{"compound": "In3LiRu8Nb4", "space_group": "#221", "method": "revTPSS", "remark": "doubtful: it includes the strain energy of another functional's geometry", "energy of mixing from NbRu2Li and NbRu2In in the Fm-3m structure [meV/atom]": 15.64}